DFT results

- Mg2Ga in Pnma: r2SCAN bulk modulus B_0 49 GPa
- Ba₃Ag₂Si₂Te₈ in I-42d: r²SCAN+rVV10 bulk modulus B_0 32 GPa
- ordered PbTe₀.₅Se₀.₅ in R-3m, temperature: 900, bands: hse06, carriers: electrons, doping: 19: phonons at Γ and the response to a field (r²SCAN+rVV10) zero-frequency dielectric constant ε(0) given to AMSET 243.9, ħω_po 17 meV
- RbAsP₂O₇ in C2: r2SCAN ρ 3.08 g/cm^3, decomposition energy (negative if stable) 49 meV per atom, atomisation energy per atom 4.84 eV atom⁻¹
- SbAsSe3 in P3m1: r²SCAN+rVV10 ρ 5.66 g/cm^3, decomposition energy (negative if stable) 44 meV per atom, atomisation energy per atom 2.96 eV atom⁻¹
- Ga₃VO₇ in R3m, (02-21)-oriented surface: r2SCAN (remark: may be polar) specific surface energy 1.21 J/m2
- NdLuSc₂O₆ in P2₁/m: r2SCAN shear modulus 86 GPa, Young's modulus E 222 GPa
- Co₃CrO₆ in R3: r2SCAN ρ 6.17 g/cm^3, decomposition energy (negative if stable) 30 meV per atom, atomisation energy per atom 5.03 eV atom⁻¹
- ZrAg2 in P6/mmm, (10-10) surface: r2SCAN specific surface energy 1.54 J/m2
- KBaSr3MgAsTe4 in P4/nmm, temperature: 300: Boltzmann equation in PET-MAD, on a structure that the potential relaxed and DFT didn't wave-like tunneling fraction of κ_L at room temperature from the Boltzmann transport equation with a machine learning potential 7.10 %, Γ_4ph/Γ_total of heat-carrying modes (300 K, BTE, ML potential) 14.4 %, cutoff MFP giving half of the total lattice thermal conductivity at room temperature by the BTE with a machine-learned force field 14.6 nm, 300 K lattice thermal conductivity (LTC) along a from the Peierls–Boltzmann equation using a machine-learned potential 3.78 W/m·K, κ_lat along the b axis at room temperature from the phonon Boltzmann equation with a machine-learned potential 3.78 W/m·K, κ_L along c at room temperature (MLIP-BTE) 1.06 W/m·K
- LiAlO2 in I41/amd: r2SCAN (remark: without LO-TO splitting) highest Γ-point phonon frequency 654 cm-1
- Ba₃Ni₂Ge₂H₃F in Imm2: r2SCAN enthalpy of formation -1.03 eV atom⁻¹
- ZnMn4N5 in I4/m, (310) surface: r2SCAN workfunction 3.80 eV
- CsRbCdSnTe₄ in Fdd2: HSE06 computed smallest direct band-gap energy E_g,dir 1.61 eV, computed band gap with SOC 1.40 eV
- Al₃Si₉O₃N₁₃ in P6₃/m, (21-30)-oriented surface: r2SCAN (remark: may be polar) specific surface energy 2.48 J/m2
- BeSiAsP in Pmm2, temperature: 300: r2SCAN κ_L,c(300 K) from DFT (r2SCAN) + phonon BTE 87.61 W/m·K
- Pd4SbAs3 in P-6m2: PBEsol enthalpy of formation -0.33 eV atom⁻¹
- BiZn(OH)Te₂·3H₂O in Cm: r²SCAN with spin-orbit coupling r²SCAN spin-splitting energy ΔE at the VBM 152 meV, linear spin-splitting coefficient at the valence band maximum (r2SCAN) 0.58 eV Å, r2SCAN Rashba fraction of the VBM spin texture 63 %, r²SCAN VB-edge uniaxial spin fraction 96 %, overall single-axis fraction of the VBM spin texture (r2SCAN) 87 %
- CaTiGeO5 in C2/c: HSE06+D3 computed bandgap 4.60 eV
- CaIr4B4 in P42/n: PBEsol total magnetic moment per atom 0.00 μB per atom
- LiCdBSe₃ in Cc: r²SCAN, static, by perturbation theory static Kurtz–Perry effective NLO coefficient d_KP 20.71 pm/V, maximum static SHG coefficient for parallel polarizations 38.08 pm/V
- Ca₂ZnFeSi₄O₁₂ in C2: r²SCAN+U (remark: without scattering by spins) r2SCAN+U phonon thermal conductivity in the a direction at room temperature from Boltzmann transport theory 3.67 W/m·K, lattice contribution to the thermal conductivity along b at room temperature (Peierls–Boltzmann equation, r2SCAN with a Hubbard U correction) 3.05 W/m·K, κ_L along c at room temperature (r2SCAN+U, phonon BTE) 6.57 W/m·K, largest principal value of the r2SCAN+U BTE lattice thermal conductivity tensor at room temperature 6.68 W/m·K, average κ_L at room temperature without isotope scattering (r2SCAN+U, phonon BTE) 4.49 W/m·K
- orthorhombic Ni₄B₃: r2SCAN ρ 7.72 g/cm^3, decomposition energy (negative if stable) -19 meV per atom, atomisation energy per atom 5.59 eV atom⁻¹, density of states at the Fermi level 0.39 per eV per atom [measured: density 7.55 g/cm³ (o-Ni4B3, orthorhombic)]
- Sr₂PbSnO₆ in P2₁/c: HSE06 enthalpy of formation -1.98 eV atom⁻¹